{"compound": "MgIn2Te2Se2", "space_group": "C2", "system": "holes", "method": "HSE06 + SOC", "Seebeck coefficient at 900 K (doping 1e+18 per cm³) [μV/K]": 660, "Seebeck coefficient at 900 K (doping 1e+19 per cm³) [μV/K]": 464, "Seebeck coefficient at 900 K (doping 1e+20 per cm³) [μV/K]": 277, "Seebeck coefficient at 900 K (doping 1e+21 per cm³) [μV/K]": 122}
{"compound": "CoZr6Cl15", "space_group": "#229", "method": "DFT-r2SCAN", "mean longitudinal polar phonon [meV]": 34}
{"compound": "Sr2CaAl2As4", "space_group": "#12", "method": "HSE06 + SOC", "undoped conductivity over relaxation time (best conducting, 600 K) [×10¹⁸ per Ω m s]": 0.0061, "undoped conductivity over relaxation time (best conducting, 900 K) [×10¹⁸ per Ω m s]": 0.15, "undoped conductivity over relaxation time (second, 600 K) [×10¹⁸ per Ω m s]": 0.0030, "undoped conductivity over relaxation time (second, 900 K) [×10¹⁸ per Ω m s]": 0.065, "undoped conductivity over relaxation time (third, 600 K) [×10¹⁸ per Ω m s]": 0.0010, "undoped conductivity over relaxation time (third, 900 K) [×10¹⁸ per Ω m s]": 0.022}
{"compound": "K2NaInAs2", "space_group": "Ibam", "method": "r2SCAN and r2SCAN+rVV10", "electronic permittivity": 6.56, "ionic permittivity": 5.18, "refractive index": 2.56, "birefringence": 0.428, "reflectance below the gap": 0.192, "electronic polarisability [Å³ per formula unit]": 26.7}
{"compound": "SrGe(PO4)2", "space_group": "#12", "system": "negative charge carriers (e⁻)", "method": "r2SCAN + SOC", "Seebeck coefficient at 300 K (doping 1e+18 per cm³) [μV/K]": -440, "Seebeck coefficient at 300 K (doping 1e+19 per cm³) [μV/K]": -248, "Seebeck coefficient at 300 K (doping 1e+20 per cm³) [μV/K]": -96, "Seebeck coefficient at 300 K (doping 1e+21 per cm³) [μV/K]": -54}
{"compound": "Mg8Pt4B", "space_group": "Fd-3m", "method": "DFT-r2SCAN", "highest phonon frequency [cm-1]": 507, "mean phonon frequency [cm-1]": 203, "Debye temperature of the mean phonon frequency [K]": 390, "widest phonon gap [cm-1]": 166, "zero point energy [meV/atom]": 37.8, "isochoric specific heat at 298 K [J/(g K)]": 0.298}
{"compound": "Zn4OS3", "space_group": "#215", "method": "r2SCAN + SOC", "undoped conductivity over relaxation time (900 K) [×10¹⁸ per Ω m s]": 0.00067}
{"compound": "Ba3Al2P4", "space_group": "Pnma", "method": "r2SCAN + SOC", "undoped conductivity over relaxation time (900 K) [×10¹⁸ per Ω m s]": 0.00039}
{"compound": "Mg14FeCrO16", "space_group": "Pmmm", "method": "r2SCAN+U and HSE06", "strongest infrared line [cm-1]": 404, "strongest infrared line's intensity [km/mol]": 5605, "total infrared intensity [km/mol]": 19372, "highest polar longitudinal frequency [cm-1]": 711}
{"compound": "WMoSeS3", "space_group": "#156", "method": "r2SCAN+rVV10", "vibrational free energy (50 K) [meV/atom]": 49, "vibrational free energy (100 K) [meV/atom]": 48, "vibrational free energy (200 K) [meV/atom]": 36, "vibrational free energy (298 K) [meV/atom]": 16, "vibrational free energy (600 K) [meV/atom]": -85, "vibrational free energy (1000 K) [meV/atom]": -276}
{"compound": "Al2Se3", "space_group": "#9", "system": "for T = 300 K", "method": "DFT-r2SCAN", "frequency below which heat is carried (50%) [cm-1]": 37, "frequency below which heat is carried (90%) [cm-1]": 105}
{"compound": "Ca2MnN3", "space_group": "#2", "system": "for T = 300 K", "method": "DFT-r2SCAN", "frequency below which heat is carried in 100 nm grains (50%) [cm-1]": 98, "frequency below which heat is carried in 100 nm grains (90%) [cm-1]": 266}